First-principles data

r2SCAN+rVV10 run on Ta2O5 in non-crystalline form, reaction Ta-O + H2 → Ta-H + H-O of one molecule with one Ta-O bond, at one 1.98 Å bond selected for low transition-state and product energies, attacked Ta coordinated by 5 O, leaving O by 2 Ta, Ta–O–Ta angle 105° (remark: this method missed its lab check on reaction energies; a learned potential made the glass; other bonds change too; the search is unsure in glasses with a metal; reducing the cations instead may be far more favourable; the attacked bond doesn't fully break) finished: energy change on reaction, starting from the free gas and the gas-free glass (negative when favoured) = 0.17 eV
optB88-vdW//rev-vdW-DF2 run on transfer of one H atom from adsorbed Cp to the Rh(111) surface to leave adsorbed cyclo[CCHCHCHCH] (remark: not checked against measurements) finished: reaction energy E_rxn, non-interacting separate adsorbates = 0.74 eV
optB88-vdW//r2SCAN+rVV10 run on clean (110) surface of NiAl, reaction aniline → C6H6N* + H* (by C-H scission), surface cell area 0.92 nm² (remark: not checked against measurements) finished: final-state energy with products adsorbed, relative to reactants at infinite separation = -0.44 eV
r2SCAN+rVV10//rev-vdW-DF2 run on reaction Al(N(CH3)2)(EtCp)* → Al(N(CH3)2)* + (EtCp)* on Al/Ir-terminated IrAl(110) (remark: this method puts whole depositions too far uphill) finished: reaction energy E_rxn, non-interacting separate adsorbates = 0.05 eV
rev-vdW-DF2 run on CHCHCHCHCH + O → CHCHCCHCH + OH reaction with all species adsorbed on Mo(110) (remark: not checked against measurements) finished: reaction energy E_rxn, non-interacting separate adsorbates = 0.68 eV
optB88-vdW//r2SCAN+rVV10 run on a-HfO2 with an OH site density of 6.7 sites/nm², reaction O-H* + HfCl4 → O-HfCl3* + HCl at a full inhibitor layer of hexanethiol (bound by HexSH + OH* → C6H13S* + H2O; 4.2 per nm²), less one molecule per cell,, surface cell area 1.19 nm² (remark: not checked against measurements; one patch of a glass that a learned potential made) finished: final-state energy with products adsorbed, relative to reactants at infinite separation = -1.26 eV
optB88-vdW//rev-vdW-DF2 run on reaction AlH(iPr-amd)* → AlH* + iPr-amd* on Cu(111), iPr-amd: N,N'-diisopropylacetamidinate (remark: this method puts whole depositions too far uphill) finished: reaction energy E_rxn, non-interacting separate adsorbates = 1.49 eV
r2SCAN+rVV10 run on Cl-covered Si(001)-2×1, strained by −1.5% in its plane, reaction Ge (second layer) + Si (top layer) → Ge (top layer) + Si (second layer) (direct exchange between the top two layers; the two bonded atoms swap places directly, with no adatom or vacancy to help), 2.29 nm² cell (remark: not checked against measurements) finished: reaction energy = 0.35 eV
PBE0-D3(BJ) on r2SCAN+rVV10 geometries run on SiO2 in non-crystalline form, reaction Si-O + H2O → Si-OH + H-O of one molecule with one Si-O bond, minimum from a search over such bonds (remark: the same calculation in r2SCAN+rVV10 missed its lab check on reaction energies; a learned potential made the glass) finished: energy change on reaction, starting from the free gas and the gas-free glass (negative when favoured) = -0.80 eV
optB88-vdW//r2SCAN+rVV10 run on bare (0001) face of ruthenium, reaction [C4H9S]* + AlMe3 → Me* + [C4H9S]AlMe2 (AlMe3 = trimethylaluminium) at a full inhibitor layer of butanethiol (bound by BuSH → C4H9S* + ½ H2; 5.7 per nm²), surface cell area 1.57 nm² (remark: not checked against measurements) finished: final-state energy with products adsorbed, relative to reactants at infinite separation = 1.31 eV, reaction energy to the fully separated products, referenced to the separated reactants = 2.15 eV
optB88-vdW//r2SCAN+rVV10 run on a-TiO2 with an OH site density of 4.1 sites/nm², reaction O-H* + butanal → O-(butanal·H)*, surface cell area 1.46 nm² (remark: not checked against measurements; one patch of a glass that a learned potential made) finished: final-state energy with products adsorbed, relative to reactants at infinite separation = -0.92 eV
rev-vdW-DF2//r2SCAN+rVV10 run on clean GaN(0001) with N adatoms, strained by +3.0% in its plane, reaction 2 N (adatoms) → N2(g) (desorption of a group V dimer) at two adatoms in neighbouring hollows (bare N and bare N), not counting the cost of moving one adatom there from the 2×2 pattern, 1.11 nm² cell (remark: not checked against measurements; the surface rearranged as it relaxed) finished: reaction energy with products at infinite separation = -0.61 eV
optB88-vdW//rev-vdW-DF2 run on Br* + NH3* → HBr* + NH2* on Al-terminated Al3Ti(110) (remark: not checked against measurements) finished: reaction energy E_rxn, non-interacting separate adsorbates = 1.00 eV
optB88-vdW//rev-vdW-DF2 run on elementary step SiH2CH3* → SiHCH3* + H* at the Co/Si-terminated (110) surface of CoSi2 (remark: not checked against measurements) finished: reaction energy E_rxn, non-interacting separate adsorbates = 0.12 eV
RPBE//rev-vdW-DF2 run on Mo(NH2)Cl2* → Mo(NH)Cl2* + H* on the Mo/N-terminated β-Mo2N(001) surface (remark: this method puts whole depositions too far uphill) finished: reaction energy E_rxn, non-interacting separate adsorbates = 0.13 eV
optB88-vdW//rev-vdW-DF2 run on the reaction SiBr3Cl* → SiBr3* + Cl* on Si-terminated NbSi2(10-12) (remark: not checked against measurements) finished: reaction energy E_rxn, non-interacting separate adsorbates = -1.26 eV